First-principles data

compound, system, method, remark, ³⁵Cl nuclear quadrupole coupling constant e²qQ/h [MHz]
monoclinic zirconium dioxide, "Cl–La defect pair (ClO–LaZr), charge +1, spin 1/2, on the O site with 3 Zr at a mean 2.09 Å, about C1 symmetry, nucleus: Cl with 2 O at 2.35 to 2.68 Å, 3 Zr at 2.49 to 2.97 Å and 1 La at 2.84 Å, part of the defect, 2.35 Å from the atom with the most spin", PBEsol on HSE06 geometries, "this charge is never the stable one; the sign means little, as η is near 1", -23.3